{"formula": "Si3C2Ge", "sg": "I-4m2", "case": "-1.5% biaxial strain in the (100) plane", "xc": "DFT-LDA", "density of states within about 0.2 eV of the Fermi energy [states/eV per atom]": 0.152}
{"formula": "Ba2IrAgC", "sg": "P4/mmm", "xc": "DFT-LDA", "density of states within about 0.2 eV of the Fermi energy [states/eV per atom]": 0.441}
{"formula": "CaSc2Pd3", "sg": "P4/mmm", "case": "on the lattice of CaSc2Ni3", "xc": "TM", "density of states within about 0.2 eV of the Fermi energy [states/eV per atom]": 0.552}
{"formula": "ZrNi2Sn", "sg": "Fm-3m", "case": "on the lattice of NbNi2Sn", "xc": "GGA-PBEsol", "density of states within about 0.2 eV of the Fermi energy [states/eV per atom]": 0.545, "mean magnitude of the group velocity on the Fermi surface [10⁵ m/s]": 3.781, "largest on-site spin moment [Bohr magnetons]": 0.000, "Drude plasma energy ħω_p averaged over directions [eV]": 4.055, "direction-averaged ρλ [10⁻¹⁶ Ω m²]": 13.10}
{"formula": "L12 TiIr3", "sg": "Pm-3m", "case": "+1% biaxial strain in the (001) plane", "xc": "OFR2", "density of states within about 0.2 eV of the Fermi energy [states/eV per atom]": 0.688, "mean magnitude of the group velocity on the Fermi surface [10⁵ m/s]": 4.753, "strain energy per atom [meV per atom]": 3.949, "mean biaxial stress (tension positive) [GPa]": 4.556}
{"formula": "NiPtAl2", "sg": "P4/mmm", "xc": "DFT-LDA", "density of states within about 0.2 eV of the Fermi energy [states/eV per atom]": 0.416, "mean magnitude of the group velocity on the Fermi surface [10⁵ m/s]": 6.604}
{"formula": "ScRhAgAu", "sg": "Pmmm", "xc": "GGA-PBEsol", "density of states within about 0.2 eV of the Fermi energy [states/eV per atom]": 0.132, "modulus of rigidity (Hill average) [GPa]": 68.52, "polycrystalline Young's modulus (Hill) [GPa]": 179.8, "Drude plasma energy ħω_p averaged over directions [eV]": 3.074, "direction-averaged ρλ [10⁻¹⁶ Ω m²]": 36.44, "ν_VRH": 0.312}
{"formula": "CSi3", "sg": "P-6m2", "case": "+2.25% biaxial strain in the (0001) plane", "xc": "r²SCAN", "density of states within about 0.2 eV of the Fermi energy [states/eV per atom]": 0.109, "strain energy per atom [meV per atom]": 12.11, "mean biaxial stress (tension positive) [GPa]": 5.733}
{"formula": "CrMn2Ni", "sg": "P4/mmm", "xc": "optB88-vdW", "remark": "doubtful", "density of states within about 0.2 eV of the Fermi energy [states/eV per atom]": 0.962, "mean magnitude of the group velocity on the Fermi surface [10⁵ m/s]": 2.234, "spin polarization near the Fermi level [%]": -18.33, "largest on-site spin moment [Bohr magnetons]": 3.100}
{"formula": "tetragonal MoO2", "xc": "PBEsol+SOC", "density of states within about 0.2 eV of the Fermi energy [states/eV per atom]": 0.560, "largest on-site spin moment [Bohr magnetons]": 1.629, "maximum absolute m_orb over all atomic sites [Bohr magnetons]": 0.064}
{"formula": "BaSrZn4", "sg": "P6/mmm", "xc": "r²SCAN", "density of states within about 0.2 eV of the Fermi energy [states/eV per atom]": 0.755, "Drude plasma energy ħω_p averaged over directions [eV]": 4.827, "intraband plasma energy for polarisation parallel to the basal plane [eV]": 5.388, "c-axis unscreened plasma energy [eV]": 3.440, "direction-averaged ρλ [10⁻¹⁶ Ω m²]": 13.32, "in-plane ρλ product [10⁻¹⁶ Ω m²]": 10.57}
{"formula": "Ba3PtAu2As3", "sg": "R32", "xc": "GGA-PBEsol", "density of states within about 0.2 eV of the Fermi energy [states/eV per atom]": 0.205}
{"formula": "ScCo2ZnGe2", "sg": "P-3m1", "xc": "HSE", "density of states within about 0.2 eV of the Fermi energy [states/eV per atom]": 0.387}
{"formula": "B1 CdO", "xc": "WC+SOC", "density of states within about 0.2 eV of the Fermi energy [states/eV per atom]": 0.235, "mean magnitude of the group velocity on the Fermi surface [10⁵ m/s]": 2.293}
{"formula": "LaY2Ga", "sg": "Pmm2", "xc": "r²SCAN", "remark": "doubtful: it relaxed to a cell whose proportions differ from the given one's by over 8%", "density of states within about 0.2 eV of the Fermi energy [states/eV per atom]": 1.250, "mean magnitude of the group velocity on the Fermi surface [10⁵ m/s]": 2.594, "modulus of rigidity (Hill average) [GPa]": 12.28, "polycrystalline Young's modulus (Hill) [GPa]": 33.62, "Drude plasma energy ħω_p averaged over directions [eV]": 3.369, "direction-averaged ρλ [10⁻¹⁶ Ω m²]": 14.37}
{"formula": "HfPtZn", "sg": "Cmcm", "xc": "DFT-LDA", "density of states within about 0.2 eV of the Fermi energy [states/eV per atom]": 0.434}
{"formula": "trigonal BaSi2", "case": "-2.25% biaxial strain in the (11-20) plane, other dimensions held", "xc": "SCAN+rVV10", "density of states within about 0.2 eV of the Fermi energy [states/eV per atom]": 0.308, "mean magnitude of the group velocity on the Fermi surface [10⁵ m/s]": 5.814}
{"formula": "Mg3TiIr4", "sg": "P4/mmm", "xc": "DFT-LDA", "density of states within about 0.2 eV of the Fermi energy [states/eV per atom]": 0.411}
{"formula": "VIrO4", "sg": "Cmmm", "case": "on the lattice of RuIrO4", "xc": "mBEEF", "density of states within about 0.2 eV of the Fermi energy [states/eV per atom]": 0.481, "spin polarization near the Fermi level [%]": 19.61, "largest on-site spin moment [Bohr magnetons]": 1.217}
{"formula": "Rh2Ge", "sg": "P-62m", "xc": "DFT-LDA", "density of states within about 0.2 eV of the Fermi energy [states/eV per atom]": 0.882}
{"formula": "Zr2TiZn", "sg": "P4/mmm", "xc": "WC", "density of states within about 0.2 eV of the Fermi energy [states/eV per atom]": 1.027, "mean magnitude of the group velocity on the Fermi surface [10⁵ m/s]": 2.732}
{"formula": "Ru2W3CN4", "sg": "P3m1", "xc": "AM05", "density of states within about 0.2 eV of the Fermi energy [states/eV per atom]": 0.610, "spin polarization near the Fermi level [%]": 1.55, "largest on-site spin moment [Bohr magnetons]": 0.117}
{"formula": "NbCoNiAl", "sg": "F-43m", "case": "at 6 GPa", "xc": "optB86b-vdW", "density of states within about 0.2 eV of the Fermi energy [states/eV per atom]": 1.020, "mean magnitude of the group velocity on the Fermi surface [10⁵ m/s]": 2.067, "spin polarization near the Fermi level [%]": -18.51, "largest on-site spin moment [Bohr magnetons]": 0.423}
{"formula": "AgZnIn", "sg": "F-43m", "xc": "DFT-LDA", "density of states within about 0.2 eV of the Fermi energy [states/eV per atom]": 0.331, "mean magnitude of the group velocity on the Fermi surface [10⁵ m/s]": 12.90}
{"formula": "AuGe", "sg": "P63/mmc", "xc": "AM05", "density of states within about 0.2 eV of the Fermi energy [states/eV per atom]": 0.327, "mean magnitude of the group velocity on the Fermi surface [10⁵ m/s]": 10.76, "Drude plasma energy ħω_p averaged over directions [eV]": 7.469, "intraband plasma energy for polarisation parallel to the basal plane [eV]": 7.629, "c-axis unscreened plasma energy [eV]": 7.138, "direction-averaged ρλ [10⁻¹⁶ Ω m²]": 9.928}
{"formula": "GePb9", "sg": "R3m", "xc": "HISS", "remark": "doubtful", "density of states within about 0.2 eV of the Fermi energy [states/eV per atom]": 0.207}
{"formula": "Zr2AlC", "sg": "P63/mmc", "case": "on the lattice of Ta2AlC", "xc": "HSE", "density of states within about 0.2 eV of the Fermi energy [states/eV per atom]": 0.295}
{"formula": "Ge3SeS5", "sg": "P3m1", "case": "on the lattice of Pt3SeS5", "xc": "rVV10", "density of states within about 0.2 eV of the Fermi energy [states/eV per atom]": 0.191}
{"formula": "MoSiB4", "sg": "P6/mmm", "case": "on the lattice of MoAlB4", "xc": "HSE", "density of states within about 0.2 eV of the Fermi energy [states/eV per atom]": 0.395}
{"formula": "CdRuPdIn", "sg": "F-43m", "xc": "HSE", "density of states within about 0.2 eV of the Fermi energy [states/eV per atom]": 0.353, "mean magnitude of the group velocity on the Fermi surface [10⁵ m/s]": 6.390, "modulus of rigidity (Hill average) [GPa]": 67.00, "polycrystalline Young's modulus (Hill) [GPa]": 175.2, "elastic modulus C11 [GPa]": 207.7, "elastic modulus C12 [GPa]": 124.2}
{"formula": "Ba2Zn4Al2SiGe", "sg": "Amm2", "case": "-0.75% uniaxial strain along [001]", "xc": "DFT-LDA", "density of states within about 0.2 eV of the Fermi energy [states/eV per atom]": 0.372, "strain energy per atom [meV per atom]": 0.201, "σ_uniaxial (tensile > 0) [GPa]": -0.500}
{"formula": "TiIrCuAl6", "sg": "P4mm", "xc": "MS-PBEl", "density of states within about 0.2 eV of the Fermi energy [states/eV per atom]": 0.399}